Calculated properties

Task: estimate the hybrid DFT (HSE06) result for Ba3SrN4I2 [P1, no. 1].
Answer: near-Fermi-level density of states (DOS, window half-width ≈ 0.2 eV) 0.155 states/eV per atom

Q: What does hybrid DFT (HSE06) give for AlBAsSb [Pmm2, no. 25] (+3% [001] uniaxial strain)?
A: The near-Fermi-level density of states (DOS, window half-width ≈ 0.2 eV) is 0.018 states/eV per atom.

Task: estimate the DFT (PBEsol) result for Mg6PtAg [I4/mmm, no. 139].
Answer: near-Fermi-level density of states (DOS, window half-width ≈ 0.2 eV) 0.284 states/eV per atom

Task: estimate the DFT (r2SCAN) result for La3FeBi [R3m, no. 160] (under biaxial strain of +1% in the (0001) plane).
Answer: near-Fermi-level density of states (DOS, window half-width ≈ 0.2 eV) 0.807 states/eV per atom, energy difference ΔE with respect to the unstrained lattice 1.961 meV per atom and average in-plane stress (tensile positive) 1.074 GPa

Q: What does optB86b-vdW give for Y3CuNi2 [P4/mmm, no. 123]?
A: The near-Fermi-level density of states (DOS, window half-width ≈ 0.2 eV) is 0.719 states/eV per atom.

Task: estimate the r2SCAN+SOC result for HfSn2Te6 [P-3m1] (+2% biaxial strain in the (0001) plane).
Answer: near-Fermi-level density of states (DOS, window half-width ≈ 0.2 eV) 0.224 states/eV per atom

Q: What does HISS give for SrCdIn [C2/m, no. 12]?
A: The near-Fermi-level density of states (DOS, window half-width ≈ 0.2 eV) is 0.345 states/eV per atom.

Q: What does DFT (PBEsol) give for BaMgSi [P4/nmm]?
A: The near-Fermi-level density of states (DOS, window half-width ≈ 0.2 eV) is 0.115 states/eV per atom.

Q: What does vdW-DF-cx give for HfSn2Se6 [R-3, no. 148] (+1.2% [11-20] uniaxial strain)?
A: The near-Fermi-level density of states (DOS, window half-width ≈ 0.2 eV) is 0.127 states/eV per atom.

Task: estimate the WC result for NbTiMn4 [F-43m].
Answer: near-Fermi-level density of states (DOS, window half-width ≈ 0.2 eV) 1.587 states/eV per atom, spin polarisation near the Fermi level -3.09 % and largest atomic spin magnetic moment 0.321 μB

Task: estimate the DFT (LDA) result for FeGa [Pm-3m, no. 221].
Answer: near-Fermi-level density of states (DOS, window half-width ≈ 0.2 eV) 1.128 states/eV per atom, average electron speed at the Fermi level 2.939 10⁵ m/s, spin polarisation near the Fermi level -69.25 % and largest atomic spin magnetic moment 0.654 μB

Task: estimate the DFT (r2SCAN) result for Cu2In2Sn [P-3m1, no. 164] (with the lattice vectors of Rh2In2Sn).
Answer: near-Fermi-level density of states (DOS, window half-width ≈ 0.2 eV) 0.327 states/eV per atom, Drude plasma energy ħω_p averaged over directions 7.487 eV, ħω_p,ab 7.656 eV, intraband plasma frequency ω_p (E ∥ c) 7.136 eV, orientationally averaged ρλ figure of merit 9.799 10⁻¹⁶ Ω m² and ρ_0λ within the basal plane 9.372 10⁻¹⁶ Ω m²